Simulation summary

We ran HSE06 on rhombohedral CdZn6Se7 in No. 160 and found that its electron band mass is 0.13 mₑ.
We ran vdW-DF on AsTe2 in C2/m and found that its electron band mass is 0.09 mₑ.
We ran HSE06+D3 on CO2-III in No. 64 (at 2 GPa) and found that its electron band mass is 0.71 mₑ.
We ran r²SCAN on rhombohedral LiOsP2O6 in No. 160 and found that its electron band mass is 1.92 mₑ.
When tetragonal GdAsO4 in No. 88 is calculated with HSE12, the electron band mass is 0.44 mₑ.
We ran HSE06+D3(BJ) on rhombohedral PAt3 in No. 148 (+1.5% biaxial strain parallel to (0001)) (remark: doubtful) and found that its electron band mass is 0.36 mₑ.
We ran HSE06+D3(BJ) on tetragonal C3H9In in No. 86 (at 3 GPa) and found that its electron band mass is 0.76 mₑ.
We ran r2SCAN+D4 on rhombohedral BiOF in No. 166 and found that its electron band mass is 0.53 mₑ.